Computed values

| compound | space group | method | result |
|---|---|---|---|
| CaPdH2 | P4/mmm | r2SCAN | enthalpy of formation -0.61 eV per atom |
| WTcIr$_{2}$ | Pmm2 | r2SCAN | cell volume per atom 14.5 Å^3/atom |